DFT results

At the AM05 level, MgCdZn2S4 (P3m1) (-0.75% biaxial strain in the (0001) plane) shows a calculated energy gap of 1.67 eV.